Calculated properties

We ran DFT-r2SCAN on Hg3Al2C (space group P6_3/mmc) and found that its total magnetic moment per atom is 0.00 μB per atom. We ran DFT-r2SCAN on Ni2CuAl5 (space group R-3m) and found that its total magnetic moment per atom is 0.00 μB per atom. We ran DFT-r2SCAN on hexagonal ReB2 (space group P63/mmc) and found that its total magnetic moment per atom is 0.00 μB per atom. When Y2Zr4O11 (space group Cm) is calculated with DFT-r2SCAN, the total magnetic moment per atom is 0.00 μB per atom. We ran r2SCAN+rVV10 on Th2SiTe2 (space group R-3m) and found that its total magnetic moment per atom is 0.00 μB per atom. When Ag16In7Ga8MoTe16Se16 (space group P2) is calculated with r2SCAN+rVV10 (remark: the magnetic order is undecided), the total magnetic moment per atom is 0.02 μB per atom. We ran vdW-DF-cx on orthorhombic BiSbSe3 and found that its total magnetic moment per atom is 0.00 μB per atom. We ran DFT-r2SCAN on Y7Co6Al5 (space group C2/m) and found that its total magnetic moment per atom is 0.00 μB per atom. When BaMgSi (space group P4/nmm) is calculated with DFT-r2SCAN, the total magnetic moment per atom is 0.00 μB per atom. We ran DFT-PBEsol on Ni4GeSi7 (space group P-43m) and found that its total magnetic moment per atom is 0.00 μB per atom. We ran HSEsol on MgAlReN4 (space group P4122) and found that its total magnetic moment per atom is 0.00 μB per atom. When SrNiBN (space group P4/nmm) is calculated with r2SCAN+rVV10, the total magnetic moment per atom is 0.00 μB per atom. We ran DFT-r2SCAN on LiNdCo26Ni14InAl3B12 (space group R3m) (remark: 4f moments left out) and found that its total magnetic moment per atom is 0.67 μB per atom. When ZnInGaP4H4 (space group I-4) is calculated with DFT-HSE06, the total magnetic moment per atom is 0.00 μB per atom. When Li4AgAlAs2Se (space group Cccm) is calculated with DFT-HSE06, the total magnetic moment per atom is 0.00 μB per atom. When GaAl2N3 (space group I-4m2) is calculated with DFT-r2SCAN, the total magnetic moment per atom is 0.00 μB per atom. When Co2VGe (space group Fm-3m) is calculated with DFT-r2SCAN, the total magnetic moment per atom is 0.75 μB per atom. We ran DFT-r2SCAN on Ti2Ir3 (space group I4/mmm) and found that its total magnetic moment per atom is 0.00 μB per atom. When TeSeO4 (space group Ima2) is calculated with r2SCAN+rVV10, the total magnetic moment per atom is 0.00 μB per atom. We ran r2SCAN+rVV10 on Hg3GaAsTeF4 (space group P3m1) and found that its total magnetic moment per atom is 0.00 μB per atom. When Mg3Ni4P4 (space group Immm) is calculated with DFT-r2SCAN, the total magnetic moment per atom is 0.00 μB per atom. When Sr2FeCrO8 (space group P-1) is calculated with DFT-r2SCAN, the total magnetic moment per atom is 0.00 μB per atom. We ran DFT-HSE06 on Sr2Bi2O5 (space group P21/m) and found that its total magnetic moment per atom is 0.00 μB per atom. When SbTe2 (space group C2/m) is calculated with r2SCAN+D4, the total magnetic moment per atom is 0.00 μB per atom.